compound; symmetry; method; maximum altermagnetic splitting ΔE_max [eV]; mean altermagnetic band splitting [eV]; E(lowest non-altermagnetic order) − E(lowest altermagnetic order) [meV per magnetic atom]
Fe2GeO5; I4_1/amd; r2SCAN+U; 0.54; 0.098; 8.2
AgPdF3; R-3c; r²SCAN; 0.13; 0.017; 52.8
FeTiO3; Cc; r2SCAN+U; 0.07; 0.019; 1.6
BiMoO3; R3c; r2SCAN+U; 0.23; 0.048; 2.2
MgNiO2; Pnnm; r2SCAN+U; 0.43; 0.061; 26.3
Ni5SnO4(BO3)2; Pnma; r2SCAN+U; 0.05; 0.006; 0.6
Sr2V2O5; Pnma; r2SCAN+U; 0.02; 0.001; 0.0
Ni2V2O7; Fdd2; r2SCAN+U; 0.46; 0.049; 0.3